Computed values

## Re6ZnAl2 (space group I4/mmm, no. 139), partner: MgO(001), face: (0 0 1)
r²SCAN+rVV10 results
work of adhesion to MgO(001) by r2SCAN+rVV10: 2.84 J/m²
wetting ratio with MgO(001) by r2SCAN+rVV10: 0.56

## Hf4Ga2N (space group P4/mmm, no. 123), partner: MgO(001)
r²SCAN+rVV10 results
work of adhesion to MgO(001) by r2SCAN+rVV10: 2.15 J/m²

## TaW3 (space group Immm)
r²SCAN+rVV10 results
work of adhesion to MgO(001) by r2SCAN+rVV10: 1.06 J/m²
energy of the interface with MgO(001) by r2SCAN+rVV10: 3.94 J/m²